{"formula": "gaseous SiMe3(O2CH)⁺", "case": "doublet, cation of: (formato)trimethylsilane", "xc": "ωB97X-D3(BJ)", "narrowest C–Si–O angle [degrees]": 81, "widest angle at silicon between Si–C and Si–O bonds [degrees]": 152, "θ(O–Si–O) [degrees]": 71}